DFT results

Formula, Symmetry, Functional, Result
baghdadite (Ca₃ZrSi₂O₉), -, DFT (r2SCAN), net moment 0.00 μB per atom
trigonal Hf₂(CN₂)N₂, "P3̄m1, trigonal", r2SCAN+rVV10, energy of formation -1.34 eV per atom